HSE06@PBE run on GeSiO4 in Cmmm, no. 65, (010) facet, d_slab = 6.1 Å finished: calculated bandgap = 4.5 eV
DFT (PBEsol) run on Hf4CN in Cmmm, no. 65, (100) facet, d_slab = 3.8 Å finished: calculated bandgap = 0.0 eV
DFT (r2SCAN) run on Zr3Cu2Pd2Si2 in Amm2, no. 38 finished: calculated bandgap = 0.0 eV
hybrid DFT (HSE06) run on In2AlPSb2 in Imm2, no. 44, (010) facet, d_slab = 8.8 Å finished: calculated bandgap = 1.1 eV